First-principles data

* SrCo2Al9 (P6/mmm): DFT-PBEsol ab-plane electron-phonon resistivity at room temperature 17.07 μΩ-cm, ρc (phonon-limited, 300 K) 8.751 μΩ-cm, λ 0.128, electron MFP at room temperature 25.86 nm
* Na3La3S3Te2Se (Cm): HISS calculated direct band gap 3.208 eV, hole effective mass mh* harmonically averaged over directions 0.745 m_e, G_VRH 19.65 GPa, aggregate Young's modulus Y (VRH) 49.75 GPa, Hill-averaged Poisson ratio 0.266, speed of sound (longitudinal, polycrystalline) 3.755 km s⁻¹
* TaNbCu3Al3 (P4mm), -1.5% biaxial strain in the (001) plane: DFT-PBEsol (remark: without LO-TO splitting) highest optical phonon frequency at Γ 368 1/cm
* CoAl2 (Fm-3m): DFT-HSE06 (remark: without LO-TO splitting) highest optical phonon frequency at Γ 334 1/cm